{"formula": "Im-3m Ta(110) on Pnna BiTaO4(010)", "xc": "r2SCAN+rVV10 with HSE06 band edges", "remark": "this method failed a lab check: a barrier's change between two metals on one substrate", "Schottky barrier height for electrons [eV]": 1.01, "Schottky barrier height for holes [eV]": 3.20}
{"formula": "PbI2 on WSeTe", "xc": "HSE06 with r2SCAN's spin-orbit shift", "calculated band gap of WSeTe [eV]": 1.49, "calculated band gap of PbI2 [eV]": 2.54}
{"formula": "TiRe (110) (Pm-3m)/Rh (110) (Fm-3m)", "xc": "r2SCAN+rVV10", "work of separation [J/m²]": 5.34, "minimum distance across the interface d_min [Å]": 2.42, "CPD [eV]": 0.227}
{"formula": "Immm LiC(101) on F-43m GaAs(110)", "xc": "r2SCAN+rVV10", "work of separation [J/m²]": 0.538, "minimum distance across the interface d_min [Å]": 2.03, "interfacial dipole [eV]": -1.30}
{"formula": "ZrSe3/Bi2Te2S heterobilayer", "xc": "r2SCAN+rVV10", "interlayer binding energy [meV/Å^2]": 15.0, "interfacial distance [Å]": 3.59, "interfacial dipole [eV]": -0.0265}
{"formula": "R-3m TlSbTe2(01-12) on I4122 CdAs2(100)", "xc": "r2SCAN+rVV10 with HSE06 band edges", "valence band offset Ev(TlSbTe2) − Ev(CdAs2) [eV]": 0.636, "conduction band offset Ec(TlSbTe2) − Ec(CdAs2) [eV]": -0.163}
{"formula": "PbBi2Te4 on GaS", "xc": "HSE06 with r2SCAN's spin-orbit shift", "calculated band gap of GaS [eV]": 3.30}
{"formula": "Sn/BP (110) Schottky junction", "xc": "r2SCAN with HSE06 band edges", "remark": "this method failed a lab check: a barrier's change between two contacts on one III–V crystal; this method failed a lab check: a barrier's change between two nitrides or other such compounds on Si or Ge", "Schottky barrier height for electrons [eV]": 1.50, "Schottky barrier height for holes [eV]": 0.443}
{"formula": "Ti2AlC on Si(111)", "xc": "r2SCAN with HSE06 band edges", "remark": "this method failed a lab check: a barrier's change between two nitrides or other such compounds on Si or Ge", "Schottky barrier height for electrons [eV]": 0.211, "Schottky barrier height for holes [eV]": 0.908}
{"formula": "Sr2PdO3 (001) (Immm)/Al2O3 (0001) (R-3c)", "xc": "r2SCAN+rVV10 with HSE06 band edges", "valence band offset Ev(Sr2PdO3) − Ev(Al2O3) [eV]": 1.04, "conduction band offset Ec(Sr2PdO3) − Ec(Al2O3) [eV]": -5.12}
{"formula": "ZrGeTe4 (010) (Cmc2_1)/Si (100) (Fd-3m), coincidence cell 2", "xc": "r2SCAN+rVV10", "work of separation [J/m²]": 1.17, "minimum distance across the interface d_min [Å]": 2.53}
{"formula": "P-3m1 TiSe2(0001) on C2/c YNbO4(010)", "xc": "r2SCAN+rVV10", "minimum distance across the interface d_min [Å]": 3.02, "interfacial dipole [eV]": -0.0527}
{"formula": "TbN (100) (Fm-3m)/Ge (111) (Fd-3m), coincidence cell 2", "xc": "r2SCAN+rVV10 with HSE06 band edges", "remark": "4f levels left out", "valence band offset Ev(TbN) − Ev(Ge) [eV]": -0.590, "conduction band offset Ec(TbN) − Ec(Ge) [eV]": -0.532}
{"formula": "Fm-3m Au(110) on Pmc21 ScAlN2(010) [wurtzite (10-10)], fit 3", "xc": "r2SCAN+rVV10", "minimum distance across the interface d_min [Å]": 2.18, "interfacial dipole [eV]": 2.03}
{"formula": "Pmn21 Cu2MgSiS4(010) on Pbcn MgTe2O5(010)", "xc": "r2SCAN+rVV10 with HSE06 band edges", "valence band offset Ev(Cu2MgSiS4) − Ev(MgTe2O5) [eV]": 0.888, "conduction band offset Ec(Cu2MgSiS4) − Ec(MgTe2O5) [eV]": 0.723}
{"formula": "Si3N4 (10-10) (P6_3/m)/BiFeO3 (11-20) (R3c)", "xc": "r2SCAN+rVV10 with HSE06 band edges", "valence band offset Ev(Si3N4) − Ev(BiFeO3) [eV]": 0.614, "conduction band offset Ec(Si3N4) − Ec(BiFeO3) [eV]": 3.02}
{"formula": "GaN (110) (F-43m)/BP (110) (F-43m)", "xc": "r2SCAN+rVV10", "work of separation [J/m²]": 4.09, "minimum distance across the interface d_min [Å]": 1.58, "interfacial dipole [eV]": -1.39}
{"formula": "monolayer SnS on Ag(110)", "xc": "r2SCAN+rVV10 with HSE06 band edges", "remark": "this method failed a lab check: a barrier's change between two contacts, against spectra", "Schottky barrier height for electrons [eV]": 0.723, "Schottky barrier height for holes [eV]": 1.41}
{"formula": "junction between InGaP (75% In) and InAlAs (62.5% In), pseudomorphic on InP(110)", "xc": "HSE06 with spin–orbit coupling", "conduction band offset Ec(In0.625Al0.375As) − Ec(In0.75Ga0.25P) [eV]": 0.124, "valence band offset Ev(In0.75Ga0.25P) − Ev(In0.625Al0.375As) [eV]": -0.224, "calculated band gap of In0.75Ga0.25P [eV]": 1.26, "calculated band gap of In0.625Al0.375As [eV]": 1.16}
{"formula": "Immm RbO(011) on I-42d CuAlTe2(110), fit 2", "xc": "r2SCAN+rVV10 with HSE06 band edges", "valence band offset Ev(RbO) − Ev(CuAlTe2) [eV]": 0.376, "conduction band offset Ec(RbO) − Ec(CuAlTe2) [eV]": 1.76}
{"formula": "Fm-3m TiN(100) on P6/mmm YGa2(0001)", "xc": "r2SCAN+rVV10", "work of separation [J/m²]": 1.83, "minimum distance across the interface d_min [Å]": 2.39, "CPD [eV]": -0.943}
{"formula": "Tl2BeF4 (100) (Pnma)/Ta3N5 (110) (Cmcm)", "xc": "r2SCAN+rVV10 with HSE06 band edges", "valence band offset Ev(Tl2BeF4) − Ev(Ta3N5) [eV]": -2.17, "conduction band offset Ec(Tl2BeF4) − Ec(Ta3N5) [eV]": 0.663}
{"formula": "SrHg (110) (Pm-3m)/SrF2 (110) (Fm-3m), coincidence cell 2", "xc": "r2SCAN+rVV10", "remark": "this method failed a lab check: work of separation", "work of separation [J/m²]": 0.860}
{"formula": "InAs (110) (F-43m)/MgSc2S4 (110) (Fd-3m)", "xc": "r2SCAN+rVV10 with HSE06 band edges", "valence band offset Ev(InAs) − Ev(MgSc2S4) [eV]": 1.17, "conduction band offset Ec(InAs) − Ec(MgSc2S4) [eV]": -1.14}